Formula	Symmetry	Theory	Remark	Hole mass (harmonic mean over directions) [m_e]
Sr2PtTeO6	C2/m	PBEsol	doubtful: two programs disagree under PBEsol	3.057
NaScS2	R3m	M11-L	-	0.607
Na2B2ZrO6	R-3m	TASK	-	1.714
Ba4P2FBr	P2/m	rev-vdW-DF2	doubtful	1.965